Simulation summary

r2SCAN on r2SCAN+rVV10 geometries gives a polar o-phase (Pca21) HfO<sub>2</sub> (001) film with 2 layers of metal ions and vacuum on both sides (polar axis along c, F⁻ added to the positive face and F substituted for O on the negative face, 1 of each per 26 Å² cell, face polarity as cut) (remark: not checked against measurements; the film left that phase as it relaxed, and what it became depends on the search) a surface excess energy per unit area, averaged over the top and bottom surfaces and referenced to the crystal and free HF and H<sub>2</sub>O at 0 K of 0.920 J/m^2, an energy measured from bulk monoclinic (P21/c) and reservoirs of free HF and H<sub>2</sub>O at 0 K of 814.1 meV per cation and a ΔE<sub>vac</sub> (P+ surface minus P− surface) of 1.00 eV.
CCSD(T)//ωB97X-D3(BJ) predicts that the gas-phase dissociative ionization e⁻ + SnCl2I → SnCl2 + I⁺ + 2 e⁻ (remark: not checked against measurements) has an E<sub>th</sub> (thermochemical, 0 K) of 10.94 eV.
RPBE//r2SCAN+rVV10 gives the reaction PH2* → PH* + H* (decomposition of an adsorbed fragment; the group's H moves to a surface C atom that is bonded to its site) at two bonded surface atoms (Si-PH2 and bare C) on otherwise H-covered 4H-SiC(11-20) (1.07 nm² supercell) (remark: not checked against measurements) a reaction energy (ΔE<sub>rxn</sub>) of -0.77 eV.
transition-state theory on HSE06-D3(BJ)//r2SCAN+rVV10 gives the reaction O-SiH(NMe2)2* + H2O → O-SiH(NMe2)(OH)* + HNMe2 (co-reactant's ligand exchange; following O-H* + SiH(NMe2)3 → O-SiH(NMe2)2* + HNMe2; the grafted Si is bonded to one O of the surface) on α-cristobalite SiO2(101) with 4.9 single silanols per nm² (1.63 nm² cell) (remark: r2SCAN+rVV10 missed its lab check on barriers; a higher saddle may lie on the way) a log10 of the rate in s⁻¹ per unoccupied site for gas-phase reactant at 1 Torr crossing the barrier at 100 °C of -3.0, a log10 of the rate in s⁻¹ per unoccupied site for gas-phase reactant at 1 Torr crossing the barrier at 200 °C of -2.2, a log10 of the rate in s⁻¹ per unoccupied site for gas-phase reactant at 1 Torr crossing the barrier at 300 °C of -1.7, a log10 of the rate in s⁻¹ per unoccupied site for gas-phase reactant at 1 Torr crossing the barrier at 400 °C of -1.3, a log10 of the surface reaction rate constant in s⁻¹, starting from the adsorbed state, at 100 °C of -0.7 and a log10 of the surface reaction rate constant in s⁻¹, starting from the adsorbed state, at 200 °C of 1.9.
r2SCAN+rVV10 gives the reaction SiH3CH3(g) → SiH2CH3* + H* (dissociative adsorption) at two neighbouring rebonded atoms at a step's foot (bare Si and bare Si) on otherwise H-passivated Si(001)-2×1 surface with rebonded SB steps (4.73 nm² supercell) (remark: the saddle may be that of another motion) a transition-state interatomic distance of the Si–Si bond made in the reaction of 3.38 angstrom, a transition-state interatomic distance of the H–Si bond made in the reaction of 1.76 angstrom, a R(Si-H) in the transition-state geometry, bond broken of 1.61 angstrom and a lower bound on the imaginary mode frequency at the first-order saddle point of 51 cm^-1.
DFT-PBEsol gives the band of the antisymmetric N-H stretch of hydrogen-bonded NH2 bonded to two Si (one mode per cell) at the reacting site after the step N-MoCl4* + NH3 → N-MoCl3(NH2)* + HCl (earlier: MoCl5 binds at N-H and loses Cl as HCl; one surface proton had also moved) on (0001) face of beta-Si<sub>3</sub>N<sub>4</sub> carrying 6.0 NH<sub>2</sub> sites and 6.0 NH sites per nm² (1.5 nm² surface cell) (remark: such values missed their lab check in r2SCAN+rVV10; the product may have lower forms) a harmonic frequency ω of 2574 cm^-1.
scalar-relativistic r2SCAN predicts that an isolated pair of neutral Ca and Ru atoms (lowest electronic state found, spin-unrestricted) has a difference between the numbers of majority- and minority-spin electrons at 1.2 Å of 0.00, a difference between the numbers of majority- and minority-spin electrons at 1.3 Å of 0.00, a difference between the numbers of majority- and minority-spin electrons at 1.4 Å of 0.00, a difference between the numbers of majority- and minority-spin electrons at 1.5 Å of 0.00, a difference between the numbers of majority- and minority-spin electrons at 1.6 Å of 0.00 and a difference between the numbers of majority- and minority-spin electrons at 1.8 Å of 2.
r2SCAN+rVV10 predicts that the reaction In(OCH3)3* → In vacancy + In(OCH3)3(g) at a top In atom (originally bonded to 3 O and 3 F) on F-terminated bixbyite In<sub>2</sub>O<sub>3</sub>(111) (3.4 F nm⁻²) (1.78 nm² supercell) (remark: not checked against measurements) has an E<sub>des</sub>(etch product) of 7.33 eV.
DFT-r2SCAN predicts that Pt<sub>2</sub>B (P6<sub>3</sub>/mmc, #194) (cell and coordinates from the r²SCAN meta-GGA) (remark: the lattice has imaginary phonons at 295 K in one or more functionals) has a ballistic-limit conductance per cross-sectional area, current crossing the (0001) plane of 0.733 ×10¹⁵ S/m², a ballistic-limit conductance per cross-sectional area, current crossing the (10-10) plane of 0.868 ×10¹⁵ S/m², a ballistic-limit conductance per cross-sectional area, current crossing the (11-20) plane of 0.900 ×10¹⁵ S/m² and a ballistic-limit conductance per cross-sectional area, current crossing the (10-11) plane of 0.871 ×10¹⁵ S/m².
DFT (LDA) predicts that wurtzite GaN containing 8.33 at.% lutetium relative to total cations (single-domain (0001) epitaxial film, +3% biaxial strain, alloy modeled by one Ga<sub>44</sub>Lu<sub>4</sub>N<sub>48</sub> SQS) (remark: not checked against measurements) has an elastic stiffness constant C<sub>11</sub> of 288 GPa, an elastic stiffness constant C<sub>12</sub> of 100 GPa, an elastic stiffness constant C<sub>13</sub> of 98 GPa, an elastic stiffness constant C<sub>33</sub> of 290 GPa and an elastic stiffness constant C<sub>44</sub> of 94 GPa.
DFT-r2SCAN predicts that the Al vacancy on Al/Rh-terminated CsCl-type RhAl(110) (ideal cut) (remark: this method missed its lab check on pure metals' adatoms; a lower path may exist) has a migration barrier across [001] of 2.23 eV and an E<sub>a</sub> of diffusion ⊥ [001], formation energy included, stoichiometric crystal at 300 °C of 4.10 eV.
HSE06 (relaxed in HSE06) gives a-Ga-Zn-O (Ga:Zn = 1:5) containing an O_i defect (site where the 0 charge state forms a peroxide anion, one O coordinated to three Zn at 2.03, 2.04 and 2.06 Å, the other to two Zn at 1.93 and 2.10 Å) (remark: a learned potential made the glass; not checked against measurements, and a related check on crystals missed; the RPA puts such levels lower in energy; one site in one model) a (2−/0) transition level below the conduction band of 0.93 eV.
r2SCAN with spin–orbit coupling predicts that α-MoSi2 (I4/mmm) (r2SCAN structure) has a resistivity–mean free path product for transport along a, constant-λ approximation of 65.1 ×10⁻¹⁶ Ω m², a ρ₀λ product along c (constant mean free path approximation) of 50.1 ×10⁻¹⁶ Ω m² and a ρλ product (constant mean free path, from the direction-averaged conductivity) of 59.2 ×10⁻¹⁶ Ω m².
r2SCAN+rVV10//rev-vdW-DF2 gives the reaction Ti(CH3CH(CH3)O)4(NH2)* → Ti(CH3CH(CH3)O)4* + NH2* on N/Ti-terminated TiN(100) (remark: the same calculation in rev-vdW-DF2 missed its lab check) a forward activation barrier from the adsorbed reactant of 1.11 eV.
r2SCAN+rVV10 predicts that Cr adatom on pristine freestanding monolayer h-BN (at the first-order saddle point of the penetration path) has a distance from the sheet's mid-plane of 0.38 angstrom, a q<sub>Bader</sub>(Cr) of 1.29 e, a Hirshfeld spin moment of Cr of 3.08 Bohr magnetons, a total spin magnetic moment of 4 Bohr magnetons, a shortest Cr-N distance of 1.83 angstrom and a shortest Cr-B distance of 2.14 angstrom.
transition-state theory on r2SCAN+rVV10 gives HfCl4 adsorbed on a full inhibitor layer of aniline (bound by aniline + OH* → C6H6N* + H2O; 2.7 per nm²) on a-MoO<sub>3</sub> with 4.1 OH/nm² (Mo native oxide model) (1.46 nm² periodic slab, gas held at 10 Pa) (remark: not checked against measurements; one patch of a glass that a learned potential made; with estimated vibrations) a base-10 logarithm of the equilibrium fractional coverage of the intact adsorbate at 250 °C, without reactions of -2.2.